Q: What does ωB97X-D3(BJ) give for gaseous HfH3(SH)⁺ (doublet, rearranged, cation of: trihydrido(sulfanyl)hafnium)?
A: The Hirshfeld charge q(Hf) is 0.94 e and the Hirshfeld spin population on the Hf atom is 0.86.

Q: What does ωB97X-D3(BJ) give for gaseous Hf(OH)⁻ (triplet, anion of: hydroxohafnium) (remark: more diffuse functions might bind the anion more; the ion is at best metastable)?
A: The Hirshfeld charge q(Hf) is -0.69 e, the Hirshfeld charge of the hydroxo ligand is -0.31 e, the Hirshfeld spin population on the Hf atom is 1.98 and the sum of Hirshfeld spin populations on O and H of the hydroxo ligand is 0.02.

Task: estimate the ωB97X-D3(BJ) result for gaseous Hf(MeCp)⁺ (singlet, cation of: (methylcyclopentadienyl)hafnium) (remark: a ground state's spin is unsure).
Answer: Hirshfeld charge q(Hf) 0.74 e and net Hirshfeld charge on the C₅H₄Me ligand 0.26 e

Q: What does ωB97X-D3(BJ) give for gaseous HfCpH⁺ (doublet, cation of: (cyclopentadienyl)hydridohafnium)?
A: The Hirshfeld charge q(Hf) is 0.92 e, the cyclopentadienyl Hirshfeld charge q(Cp) is 0.20 e, the Hirshfeld charge q of the H atom bonded only to the central Hf is -0.13 e, the Hirshfeld spin population on the Hf atom is 0.87, the Hirshfeld spin on Cp is 0.12 and the integrated spin density on the monoatomic H ligand of the central Hf (Hirshfeld partitioning) is 0.01.

Q: What does ωB97X-D3(BJ) give for gaseous HfF(OH)2 (name: fluorodihydroxohafnium)?
A: The Hirshfeld charge q(Hf) is 0.72 e, the Hirshfeld charge q(F) is -0.30 e, the Hirshfeld (stockholder) charge on each hydroxo group is -0.21 e, the Hirshfeld spin population on the Hf atom is 0.96, the Hirshfeld spin population on the F atom is 0.01 and the Hirshfeld spin density on each hydroxide ligand is 0.02.

Q: What does ωB97X-D3(BJ) give for gaseous HfHF⁻ (doublet, anion of: fluorohydridohafnium)?
A: The Hirshfeld charge q(Hf) is -0.36 e, the Hirshfeld charge q(H) is -0.29 e, the Hirshfeld charge q(F) is -0.35 e, the Hirshfeld spin population on the Hf atom is 0.99, the Hirshfeld spin population on the H atom is 0.01 and the Hirshfeld spin population on the F atom is 0.00.

Q: What does ωB97X-D3(BJ) give for gaseous HfCl3(SMe) (name: trichloro(methanethiolato)hafnium)?
A: The Hirshfeld charge q(Hf) is 0.60 e, the lowest Hirshfeld (stockholder) charge at any one chlorine centre is -0.19 e, the maximum Hirshfeld partial charge among the Cl atoms is -0.17 e and the Hirshfeld charge on the methanethiolato ligand is -0.06 e.

Q: What does ωB97X-D3(BJ) give for gaseous HfCpH2 (name: (cyclopentadienyl)dihydridohafnium)?
A: The Hirshfeld charge q(Hf) is 0.46 e, the cyclopentadienyl Hirshfeld charge q(Cp) is -0.03 e, the minimum Hirshfeld atomic charge among terminal H atoms on the central Hf is -0.22 e, the most positive Hirshfeld partial charge on a single terminal H at the Hf centre is -0.21 e, the Hirshfeld spin population on the Hf atom is 0.84 and the Hirshfeld spin on Cp is 0.14.

Task: estimate the ωB97X-D3(BJ) result for gaseous Hf(SiH3)4⁻ (doublet, anion of: tetrakis(silyl)hafnium).
Answer: Hirshfeld charge q(Hf) 0.30 e, Hirshfeld charge on each silyl ligand -0.33 e, Hirshfeld spin population on the Hf atom 0.73 and Hirshfeld spin population on each silyl ligand 0.07

Task: estimate the ωB97X-D3(BJ) result for gaseous HfCl3(OPh)⁺ (doublet, cation of: trichloro(phenoxo)hafnium).
Answer: Hirshfeld charge q(Hf) 0.78 e, Hirshfeld charge on each Cl atom -0.11 e, Hirshfeld charge on the phenoxo ligand 0.57 e, Hirshfeld spin population on the Hf atom 0.02, Hirshfeld spin population per Cl atom 0.01 and Hirshfeld spin population on the phenoxo ligand 0.98

Q: What does ωB97X-D3(BJ) give for gaseous HfClBr3⁺ (doublet, cation of: tribromochlorohafnium)?
A: The Hirshfeld charge q(Hf) is 0.73 e, the Hirshfeld charge q(Cl) is -0.06 e, the lowest Hirshfeld (stockholder) charge at any one bromine centre is 0.00 e, the maximum Hirshfeld partial charge among the Br atoms is 0.17 e, the Hirshfeld spin population on the Hf atom is -0.01 and the Hirshfeld spin population on the Cl atom is 0.00.

Task: estimate the ωB97X-D3(BJ) result for gaseous HfF2Cl2⁻ (doublet, anion of: dichlorodifluorohafnium).
Answer: Hirshfeld charge q(Hf) 0.42 e, Hirshfeld charge on each F atom -0.34 e, Hirshfeld charge on each Cl atom -0.37 e, Hirshfeld spin population on the Hf atom 0.88, Hirshfeld spin population per F atom 0.02 and Hirshfeld spin population per Cl atom 0.04

Q: What does ωB97X-D3(BJ) give for gaseous HfCl4(AsH3)⁻ (doublet, anion of: (arsine)tetrachlorohafnium)?
A: The Hirshfeld charge q(Hf) is 0.30 e, the lowest Hirshfeld (stockholder) charge at any one chlorine centre is -0.34 e, the maximum Hirshfeld partial charge among the Cl atoms is -0.33 e, the Hirshfeld charge on the arsine ligand is 0.03 e, the Hirshfeld spin population on the Hf atom is 0.67 and the lowest Hirshfeld spin population on a single Cl atom is 0.02.

Task: estimate the ωB97X-D3(BJ) result for gaseous HfF4(py)⁻ (doublet, anion of: tetrafluoro(pyridine)hafnium).
Answer: Hirshfeld charge q(Hf) 0.79 e, Hirshfeld charge on each F atom -0.33 e, Hirshfeld charge on the pyridine ligand -0.48 e, Hirshfeld spin population on the Hf atom 0.05, Hirshfeld spin population per F atom 0.00 and Hirshfeld spin population on the pyridine ligand 0.95

Task: estimate the ωB97X-D3(BJ) result for gaseous HfCl2(NMe2)2⁺ (doublet, cation of: dichlorobis(dimethylamido)hafnium).
Answer: Hirshfeld charge q(Hf) 0.77 e, Hirshfeld charge on each Cl atom -0.14 e, lowest Hirshfeld charge on a single dimethylamido ligand 0.10 e, highest Hirshfeld charge on an NMe2 ligand 0.42 e, Hirshfeld spin population on the Hf atom -0.04 and Hirshfeld spin population per Cl atom 0.00

Task: estimate the ωB97X-D3(BJ) result for gaseous HfCl3(dmp) (name: trichloro(3-dimethylaminopropyl)hafnium).
Answer: Hirshfeld charge q(Hf) 0.59 e, Hirshfeld charge on each Cl atom -0.23 e and Hirshfeld charge on the 3-dimethylaminopropyl ligand 0.07 e